DFT results

Q: What does r2SCAN+rVV10 with HSE06 band edges give for a tetragonal SmSF(001)/tetragonal InGaAs2(001) [zincblende (100)] junction (remark: 4f levels left out)?
A: The valence band offset ΔEv (positive if lower in InGaAs2) is -2.09 eV and the conduction band offset ΔEc (positive if lower in InGaAs2) is -0.61 eV.

Task: estimate the r2SCAN+rVV10 with dielectric-dependent hybrid r2SCAN band edges result for a cubic InAs(110)/zinc-blende ZnTe(110) junction.
Answer: valence band offset ΔEv (positive if lower in ZnTe) 0.25 eV